Simulation summary

Within rev-vdW-DF2, Mo(CH3C(CH2)(CH3)N) adsorbed on Mo(110) is found to have a d_min(Mo_ads-Mo_surf) of 2.40 Å, a d_min(C–Mo), adsorbate C to surface Mo of 2.28 Å, a d_min(H–Mo), adsorbate H to surface Mo of 2.08 Å, a d_min(N–Mo), adsorbate N to surface Mo of 2.12 Å, an internal C-H bond length of the adsorbate of 1.14 Å and a max. C-C bond length (adsorbate) of 1.56 Å.

MoO2(NH) adsorbed on the Mo/N-terminated (001) surface of β-Mo2N was studied in rev-vdW-DF2, where its d_min(Mo_ads-Mo_surf) equals 2.66 Å, its d_min(N–Mo), adsorbate N to surface Mo equals 2.05 Å, its d_min(O–Mo), adsorbate O to surface Mo equals 2.00 Å, its internal Mo-N bond length of the adsorbate equals 1.93 Å, its internal N-H bond length of the adsorbate equals 1.02 Å and its longest Mo-O bond length in the adsorbate equals 1.85 Å.